First-principles data

the gas-phase reaction Ca(guan)2 → Ca(guan) + guan, guan: N,N'-diisopropyl-2-dimethylamidoguanidinato / PBE0-D3(BJ) / shortest Ca-N bond to the ligand that leaves, measured in the reactant before dissociation: 2.325 Å / longest Ca-N(leaving ligand) distance in the reactant geometry: 2.334 Å / total Wiberg-Mayer bond order to the leaving ligand: 0.38 / QTAIM charge of the leaving ligand in the reactant: -0.80 e / non-ZPE-corrected dissociation energy to fragments in their unrelaxed geometries: 475 kJ mol⁻¹